Simulation summary

TaCuO3 in C2/m, No. 12
functional: r2SCAN
hole polaron level above the VBM: 0.70 eV
self-trapping energy of the hole polaron: 0.33 eV

Rb31GaB2F8Br24Cl6 in Cmm2, No. 35
functional: r2SCAN+rVV10
hole polaron level above the VBM: 3.06 eV
self-trapping energy of the hole polaron: 1.46 eV

TlBaCaY(C2O4)4·8H2O in C2, No. 5
functional: r2SCAN+rVV10
hole polaron level above the VBM: 2.77 eV
self-trapping energy of the hole polaron: 1.22 eV

SnF4 in I4/mmm
functional: r2SCAN+rVV10
hole polaron level above the VBM: 3.71 eV
self-trapping energy of the hole polaron: 1.52 eV

ceria (CeO2)
functional: r2SCAN
hole polaron level above the VBM: 0.77 eV
self-trapping energy of the hole polaron: 0.09 eV

Zn4Mg4P12ON24 in Cm, No. 8
functional: r2SCAN+rVV10
hole polaron level above the VBM: 1.52 eV
self-trapping energy of the hole polaron: 0.67 eV

BaGe4O9 in Pca21, No. 29
functional: r2SCAN
hole polaron level above the VBM: 2.56 eV
self-trapping energy of the hole polaron: 1.06 eV

Ba6Ga10Al2O25 in C2, No. 5
functional: r2SCAN
hole polaron level above the VBM: 3.28 eV
self-trapping energy of the hole polaron: 1.57 eV

KTiO4H3 in R-3c, No. 167
functional: r2SCAN+rVV10
hole polaron level above the VBM: 2.88 eV
self-trapping energy of the hole polaron: 1.10 eV
depth of the self-trapped hole level on O: 2.88 eV

BaSiO3 in R-3m, No. 166
functional: r2SCAN
hole polaron level above the VBM: 1.99 eV
self-trapping energy of the hole polaron: 0.56 eV
depth of the self-trapped hole level on O: 1.99 eV

Na6LiAl3Ge2O12 in P2/m
functional: r2SCAN
hole polaron level above the VBM: 2.28 eV
self-trapping energy of the hole polaron: 0.93 eV

NaAuS2O8 in P21/c, No. 14
functional: r2SCAN
hole polaron level above the VBM: 1.60 eV
self-trapping energy of the hole polaron: 0.57 eV

Cd2Zn4(NH2)3F9 in P21
functional: r2SCAN
hole polaron level above the VBM: 2.39 eV
self-trapping energy of the hole polaron: 1.06 eV

NaAgAl2F8 in P21/c
functional: r2SCAN
hole polaron level above the VBM: 3.51 eV
self-trapping energy of the hole polaron: 1.65 eV

orthorhombic BaI2 in Pnma, No. 62
functional: r2SCAN
hole polaron level above the VBM: 1.89 eV
self-trapping energy of the hole polaron: 0.66 eV

Ca12Te4O25 in P1, No. 1
functional: r2SCAN
hole polaron level above the VBM: 2.68 eV
self-trapping energy of the hole polaron: 1.34 eV

Sc3O4F in Pnma, No. 62
functional: r2SCAN
hole polaron level above the VBM: 2.06 eV
self-trapping energy of the hole polaron: 0.80 eV

Mg3Zn16AlO21H20F19 in P1, No. 1
functional: r2SCAN
hole polaron level above the VBM: 2.74 eV
self-trapping energy of the hole polaron: 1.25 eV

W(N3)6 in P-3
functional: r2SCAN+rVV10
hole polaron level above the VBM: 1.06 eV
self-trapping energy of the hole polaron: 0.48 eV

Cu2CaO2 in I41/amd, No. 141
functional: r2SCAN
hole polaron level above the VBM: 0.52 eV
self-trapping energy of the hole polaron: 0.05 eV

ScYO3 in R3c, No. 161
functional: r2SCAN
hole polaron level above the VBM: 1.44 eV
self-trapping energy of the hole polaron: 0.52 eV

monoclinic Al2Y4O9
functional: r2SCAN
hole polaron level above the VBM: 2.46 eV
self-trapping energy of the hole polaron: 0.98 eV

LiRbO2 in P21/c, No. 14
functional: r2SCAN
hole polaron level above the VBM: 2.87 eV
self-trapping energy of the hole polaron: 1.28 eV

CuK4Rb13C18O18N18 in P1, No. 1
functional: r2SCAN
hole polaron level above the VBM: 3.38 eV
self-trapping energy of the hole polaron: 1.95 eV